Calculated properties

[r2SCAN] 4H-SiC (P6_3mc), He in an interstitial position (He_{i}), ground-state configuration along the migration path (remark: a rival form or path lies close; not checked against measurements): relaxation volume ΔV_rel of the 0 charge state = 3.5 Å³
[r2SCAN] Al (Fm-3m), substitutional Zr atom (Zr_{Al}): ΔV_rel, 216-site supercell = 10.3 Å³, nearest defect atom–Al distance = 2.87 Å
[HSE06] HfO2 (Pca21), interstitial Co, in the lowest form on its migration path (remark: not checked against measurements): charge-state +3 relaxation volume, Fermi level pinned to the valence band edge = 16.9 Å³, trace of the relaxation volume tensor for q = +3, E_F at the CBM = 21.2 Å³
[r2SCAN] diamond cubic Si (Fd-3m), In on Si's site next to interstitial C, in its lowest form at each charge: relaxation volume ΔV_rel of the 0 charge state = 19.2 Å³, biaxial strain coefficient of the defect formation energy ((001) plane, tensile positive), lowest value over all orientations, charge state 0 = -223 meV/%, maximum dE_f/dε over defect orientations for biaxial tensile strain in the (001) plane, charge state 0 = 5 meV/%, dE_f/dε for uniaxial stress ∥ [110] (ε > 0 in tension, q = 0, min. over orientations) = -145 meV/%, dE_f/dε for uniaxial stress ∥ [110] (ε > 0 in tension, q = 0, max. over orientations) = 65 meV/%
[HSE06] wurtzite AlN (P63mc), interstitial N next to interstitial N, in its lowest form at each charge (remark: not checked against measurements): charge-state +2 relaxation volume, Fermi level pinned to the valence band edge = 18.4 Å³, trace of the relaxation volume tensor for q = +2, E_F at the CBM = 32.4 Å³, slope of defect formation energy vs. (001) biaxial tensile strain, charge state +2, Fermi level at VBM = -347 meV/%, strain derivative of the defect formation energy for uniaxial stress along [100] (tensile strain positive), charge state +2, E_F at the VBM, minimum over defect orientations = -178 meV/%, strain coefficient of the formation energy (tension positive) for uniaxial loading along [100] with free lateral relaxation, most positive over orientations, charge +2, Fermi level at E_V = -13 meV/%
[r2SCAN] rock salt MgO, vacancy–B complex (V_{O}–B_{Mg}), lowest-energy structure taken separately for each charge (remark: not checked against measurements): charge-state +3 relaxation volume, Fermi level pinned to the valence band edge = 10.4 Å³, trace of the relaxation volume tensor for q = +3, E_F at the CBM = 39.9 Å³, min. slope of formation energy vs. (001) biaxial tensile strain across orientational variants of the defect, q = +3, E_F = VBM = -213 meV/%, maximum dE_f/dε over defect orientations for biaxial tensile strain in the (001) plane, q = +3, E_F at the VBM = -120 meV/%, strain derivative of the defect formation energy for uniaxial stress along [110] (tensile strain positive), charge state +3, E_F at the VBM, minimum over defect orientations = -123 meV/%, strain coefficient of the formation energy (tension positive) for uniaxial loading along [110] with free lateral relaxation, most positive over orientations, charge +3, Fermi level at E_V = -37 meV/%
[DD-r²SCAN] bixbyite In2O3, Li substitutional on In (Li_{In}), lowest-energy structure taken separately for each charge (remark: not checked against measurements): relaxation volume ΔV_rel of the 0 charge state = -3.0 Å³, biaxial strain coefficient of the defect formation energy ((001) plane, tensile positive), lowest value over all orientations, charge state 0 = -26 meV/%, maximum dE_f/dε over defect orientations for biaxial tensile strain in the (001) plane, charge state 0 = 136 meV/%, dE_f/dε for uniaxial stress ∥ [110] (ε > 0 in tension, q = 0, min. over orientations) = -9 meV/%, dE_f/dε for uniaxial stress ∥ [110] (ε > 0 in tension, q = 0, max. over orientations) = 101 meV/%
[RPBE] B2 NiAl, W substitutional on Al (W_{Al}) (remark: not checked against measurements): relaxation volume = 4.7 Å³, dE_f/dε for biaxial strain in the (001) plane, tension positive = -30 meV/%, ∂E_form/∂ε for [100] uniaxial loading with free lateral relaxation, tensile strain positive = -9 meV/%
[HSE06] InGaZnO4 (P2/m), Se substitutional on O (Se_{O}), ordered cation distribution, stable (not metastable) configuration for each charge state (remark: not checked against measurements): relaxation volume ΔV_rel of the 0 charge state = 18.9 Å³, slope of the defect formation energy versus biaxial strain in the (001) plane (tensile positive) for charge state 0 = -10 meV/%, ∂E_form/∂ε for [100] uniaxial loading with free lateral relaxation, tensile strain positive, charge 0 = -7 meV/%
[HSEsol] wurtzite GaN (P6_3mc), Ag substitutional on Ga (Ag_{Ga}), lowest-energy structure taken separately for each charge (remark: not checked against measurements): relaxation volume ΔV_rel of the 0 charge state = 6.8 Å³, slope of the defect formation energy versus biaxial strain in the (001) plane (tensile positive) for charge state 0 = -147 meV/%, dE_f/dε for uniaxial stress ∥ [100] (ε > 0 in tension, q = 0, min. over orientations) = -63 meV/%, dE_f/dε for uniaxial stress ∥ [100] (ε > 0 in tension, q = 0, max. over orientations) = -22 meV/%
[HSE06] β-Si3N4 (P6_3/m), P–C complex (P_{Si}–C_{N}), lowest-energy structure taken separately for each charge (remark: the pair may not be bound; not checked against measurements): charge-state -2 relaxation volume, Fermi level pinned to the valence band edge = 5.7 Å³, trace of the relaxation volume tensor for q = -2, E_F at the CBM = 1.3 Å³, slope of defect formation energy vs. (001) biaxial tensile strain, charge state -2, Fermi level at VBM = -208 meV/%, strain derivative of the defect formation energy for uniaxial stress along [100] (tensile strain positive), charge state -2, E_F at the VBM, minimum over defect orientations = -105 meV/%, strain coefficient of the formation energy (tension positive) for uniaxial loading along [100] with free lateral relaxation, most positive over orientations, charge -2, Fermi level at E_V = 29 meV/%
[HSE06] α-Al2O3, Ga substitutional on Al (Ga_{Al}), lowest-energy structure taken separately for each charge (remark: not checked against measurements): charge-state +1 relaxation volume, Fermi level pinned to the valence band edge = 4.5 Å³, trace of the relaxation volume tensor for q = +1, E_F at the CBM = 12.7 Å³